Simulation summary

Within PET-OMAD-S (machine-learned potential), CGeSi4 in Imm2 (remark: without LO-TO splitting) is found to have an ω_max(Γ) of 586 cm^-1.
Within HSE, Zn4Cu in I4/mmm, tetragonal (using the Pt4Cu cell parameters) (remark: without LO-TO splitting) is found to have an ω_max(Γ) of 175 cm^-1.
Within PET-OMat-S (machine-learned potential), B2NP in P-4m2, tetragonal (remark: without LO-TO splitting) is found to have an ω_max(Γ) of 942 cm^-1.
Within GGA-PBEsol, SrCaSn in F-43m (remark: without LO-TO splitting) is found to have an ω_max(Γ) of 147 cm^-1.
Within r²SCAN, Cu2TlAlSe4 in I-42m, tetragonal (remark: without LO-TO splitting) is found to have an ω_max(Γ) of 371 cm^-1.
Within r²SCAN, Pb2Sn2HgS5 in Cm, monoclinic (remark: without LO-TO splitting) is found to have an ω_max(Γ) of 330 cm^-1.
CsAlF4 in P4/mmm was studied in DFT-LDA (remark: without LO-TO splitting), where its ω_max(Γ) equals 698 cm^-1.
PbBeSnTe3 in Imm2 was studied in r²SCAN (remark: doubtful: it relaxed to a cell whose proportions differ from the given one's by over 8%; without LO-TO splitting), where its ω_max(Γ) equals 467 cm^-1.
Within PET-OMAD-S (machine-learned potential), Y3Al in Pm-3m (remark: without LO-TO splitting) is found to have an ω_max(Γ) of 195 cm^-1.
MgCd3S3Se in P3m1 was studied in PET-MAD-S 1.6 (machine-learned potential) (remark: without LO-TO splitting), where its ω_max(Γ) equals 324 cm^-1.
Within r2SCAN+D4, Bi2O2Se in Immm, orthorhombic (remark: without LO-TO splitting) is found to have an ω_max(Γ) of 341 cm^-1.
Within r²SCAN, LaZnPO in R-3m, rhombohedral (under uniaxial strain of -4.5% in the [11-20] direction, other dimensions fixed) (remark: without LO-TO splitting) is found to have an ω_max(Γ) of 418 cm^-1.